Simulation summary

With vdW-DF-cx, we obtain for MgZn2O3 (P-3m1) a ΔH_f of -2.1 eV/atom. Calculations on SrCu2NiF8 (P2/m) with HSE06 hybrid DFT (remark: not the ground state; doubtful: it includes the strain energy of another functional's geometry) yield a ΔH_f of -2.5 eV/atom.